DFT results

## CoNi3 (100) (space group No. 44), t_film = 3.7 Å
GGA-PBEsol results
remark: doubtful
D(E) averaged from about 0.2 eV below to about 0.2 eV above EF: 1.642 states/eV per atom
spin polarization around the Fermi energy: -74.28 %